Calculated properties

At the ωB97M-V//PBE0-D3(BJ) level, the gas-phase reaction [InMe2Cl]2 → 2 InMe2Cl shows a reaction Gibbs energy, Δ_rG, at T = 500 K and p = 1 bar of 44 kJ/mol and a reaction Gibbs energy, Δ_rG, at T = 700 K and p = 1 bar of 6 kJ/mol.